## In₂AsB₂P₅ in I-4m2, tetragonal
PBEsol results
theoretical density: 4.482 g cm⁻³
mean NN distance: 2.247 Å
a: 3.356 Å
lattice parameter c: 31.65 Å
mean distance between the boron site and the 4 closest atoms: 2.000 Å

## Gd₂Ni₈AlGe in Immm, orthorhombic
PBEsol results
theoretical density: 8.941 g cm⁻³
mean NN distance: 2.477 Å
a: 4.977 Å
unit-cell parameter b: 7.934 Å
lattice parameter c: 8.312 Å
mean distance between the aluminum site and the 8 closest atoms: 2.427 Å

## Ca₃RhCu in P2₁/m, monoclinic
r2SCAN results
theoretical density: 3.856 g cm⁻³
mean NN distance: 2.828 Å
a: 7.757 Å
unit-cell parameter b: 4.257 Å
lattice parameter c: 8.145 Å
lattice parameter β (conventional cell): 113.3 °

## Nb₄CrMn₃ in P4/mmm, tetragonal
PBEsol results
theoretical density: 8.740 g cm⁻³
mean NN distance: 2.623 Å
a: 3.034 Å
lattice parameter c: 12.15 Å
mean distance between the niobium site and the 8 closest atoms: 2.628 Å

## Li₂C₂N₂SeS in Pm, monoclinic
PBEsol results
theoretical density: 1.692 g cm⁻³
mean NN distance: 1.497 Å
a: 5.983 Å
unit-cell parameter b: 4.293 Å
lattice parameter c: 7.357 Å
lattice parameter β (conventional cell): 113.2 °

## CaIr₂Ga₂ in P4/mbm, tetragonal
r2SCAN results
theoretical density: 11.58 g cm⁻³
mean NN distance: 2.661 Å
a: 7.480 Å
lattice parameter c: 2.891 Å
mean distance between the calcium site and the 14 closest atoms: 3.048 Å

## VW₄S₉Te in R3m, rhombohedral
r2SCAN+D3(BJ) results
theoretical density: 7.216 g cm⁻³
mean NN distance: 2.419 Å
a: 3.206 Å
lattice parameter c: 93.28 Å
mean distance between the vanadium site and the 6 closest atoms: 2.362 Å

## In2GaSb3 in C2/m, C2/m order
r2SCAN results
theoretical density: 6.898 g cm⁻³
mean NN distance: 2.929 Å
lattice parameter β (conventional cell): 108.9 °